When Hf3Pd4Si4 (space group No. 71) is calculated with rSCAN, the near-Fermi-level density of states (DOS, window half-width ≈ 0.4 eV) is 0.306 states/eV per atom.
When Mg5Sc3 (space group I4/mmm) is calculated with DFT-PBEsol, the bulk modulus B is 48 GPa.